First-principles data

Formula & Case & Functional & Remark & log10 of the rate constant (s⁻¹) for reaction from the adsorbed state at 300 °C & log10 of the rate constant (s⁻¹) for reaction from the adsorbed state at 400 °C \\
\hline
OH-terminated α-cristobalite SiO2(101) with 4.9 OH nm⁻² as single silanols & reaction O-AlEt2* + N2O → O-AlEt(OEt)* + N2 (oxidant's insertion; following O-H* + AlEt3 → O-AlEt2* + C2H6; the grafted Al is bonded to one O and one OH of the surface), 1.63 nm² cell & transition-state theory on rev-vdW-DF2//r²SCAN+rVV10 & not checked against measurements & 0.9 & 2.6 \\